crystal	symmetry	method	remark	enthalpy of formation [eV atom⁻¹]
LaMg5Sr4	P4/mmm	r²SCAN+SOC	doubtful: it includes the strain energy of another functional's geometry	-0.06